First-principles data

gaseous RhCp(cod), name: (1,5-cyclooctadiene)(cyclopentadienyl)rhodium
functional: ωB97M-V//ωB97X-D3(BJ)
remark: not checked against measurements; the ion is at best metastable
adiabatic electron affinity: -0.26 eV
anion vertical detachment energy: 0.28 eV

gaseous Zr(tBu)Cl2, name: (tert-butyl)dichlorozirconium
functional: ωB97M-V//ωB97X-D3(BJ)
remark: not checked against measurements; a ground state's spin is unsure; spin-contaminated
adiabatic electron affinity (the anion is rearranged): 0.88 eV

gaseous GaH(NH2)2, name: diamidohydridogallium
functional: CCSD(T)//ωB97X-D3(BJ)
remark: not checked against measurements; the ion is at best metastable
adiabatic electron affinity: -0.33 eV
anion vertical detachment energy: 0.50 eV

gaseous c-Si6H12, name: cyclohexasilane
functional: PBE0-D3(BJ)//ωB97X-D3(BJ)
remark: this method's mean absolute error is over its lab check's limit
adiabatic electron affinity: 0.30 eV

gaseous CrCl, name: chromium monochloride
functional: CCSD(T)//ωB97X-D3(BJ)
remark: not checked against measurements; a ground state's spin is unsure
adiabatic electron affinity: 1.12 eV
anion vertical detachment energy: 1.34 eV

gaseous (CH3)3CC(O)CHC(OH)C(CH2)(CH3)2
functional: ωB97M-V//ωB97X-D3(BJ)
remark: not checked against measurements
adiabatic electron affinity (the anion is rearranged): 2.82 eV

gaseous CH3Si(O)(CH3)OSi(CH3)2OCH3
functional: ωB97M-V//ωB97X-D3(BJ)
remark: not checked against measurements
adiabatic electron affinity: 3.37 eV

gaseous C2H7Si2 (SMILES [CH]1[SiH2]C[SiH2]1)
functional: ωB97M-V//ωB97X-D3(BJ)
remark: not checked against measurements
adiabatic electron affinity: 1.80 eV

gaseous TiCl3(OSiH3), name: trichloro(siloxo)titanium
functional: CCSD(T)//ωB97X-D3(BJ)
remark: not checked against measurements; a large triples correction
adiabatic electron affinity: 2.32 eV
anion vertical detachment energy: 2.97 eV

gaseous SnCl2(OSiMe3), name: dichloro(trimethylsiloxo)tin
functional: ωB97M-V//ωB97X-D3(BJ)
remark: not checked against measurements
adiabatic electron affinity: 3.97 eV

gaseous As4, name: tetraarsenic
functional: B2GP-PLYP-D3(BJ)//ωB97X-D3(BJ)
remark: not checked against measurements
adiabatic electron affinity: 0.36 eV

gaseous BMe(NEtMe), name: (ethylmethylamido)(methyl)boron
functional: CCSD(T)//ωB97X-D3(BJ)
remark: not checked against measurements; more diffuse functions might bind the anion more; the ion is at best metastable
adiabatic electron affinity: 0.00 eV
anion vertical detachment energy: 0.19 eV

gaseous RuMeF, name: fluoro(methyl)ruthenium
functional: r2SCAN-D4//ωB97X-D3(BJ)
remark: not checked against measurements; a structure keeps a stray imaginary mode
adiabatic electron affinity: 1.67 eV
anion vertical detachment energy: 1.74 eV

gaseous Hf(NMe2)2(NEtMe), name: bis(dimethylamido)(ethylmethylamido)hafnium
functional: PBE0-D3(BJ)//ωB97X-D3(BJ)
remark: not checked against measurements; more diffuse functions might bind the anion more
adiabatic electron affinity: 0.08 eV
anion vertical detachment energy: 0.15 eV

gaseous IrOBr, name: bromooxoiridium
functional: PBE0-D3(BJ)//ωB97X-D3(BJ)
remark: not checked against measurements; a ground state's spin is unsure
adiabatic electron affinity: 2.68 eV
anion vertical detachment energy: 2.77 eV

gaseous SiMe(nBu), name: butyl(methyl)silicon
functional: ωB97M-V//ωB97X-D3(BJ)
remark: not checked against measurements
adiabatic electron affinity: 0.38 eV

gaseous SiH(OSiMe3), name: hydrido(trimethylsiloxo)silicon
functional: ωB97M-V//ωB97X-D3(BJ)
remark: not checked against measurements
adiabatic electron affinity: 0.43 eV

gaseous Si(nPr), name: propylsilicon
functional: ωB97M-V//ωB97X-D3(BJ)
adiabatic electron affinity: 0.76 eV

gaseous Fe(allyl)2, name: bis(allyl)iron
functional: ωB97M-V//ωB97X-D3(BJ)
remark: not checked against measurements; a ground state's spin is unsure
adiabatic electron affinity: 0.36 eV
anion vertical detachment energy: 1.35 eV

gaseous BuPO3H2, name: butylphosphonic acid
functional: PBE0-D3(BJ)//ωB97X-D3(BJ)
remark: not checked against measurements; more diffuse functions might bind the anion more; the ion is at best metastable
adiabatic electron affinity: -0.15 eV
anion vertical detachment energy: 0.24 eV

gaseous CH3P(O)OH
functional: ωB97M-V//ωB97X-D3(BJ)
remark: not checked against measurements
adiabatic electron affinity: 1.86 eV

gaseous NiMe, name: methylnickel
functional: ωB97M-V//ωB97X-D3(BJ)
remark: not checked against measurements; a ground state's spin is unsure
adiabatic electron affinity: 0.37 eV
anion vertical detachment energy: 0.41 eV

gaseous Hf(NEtMe)2, name: bis(ethylmethylamido)hafnium
functional: ωB97M-V//ωB97X-D3(BJ)
remark: not checked against measurements; more diffuse functions might bind the anion more
adiabatic electron affinity: 0.02 eV
anion vertical detachment energy: 0.14 eV

gaseous Si(iBu)Cl2, name: dichloro(isobutyl)silicon
functional: ωB97M-V//ωB97X-D3(BJ)
adiabatic electron affinity: 2.32 eV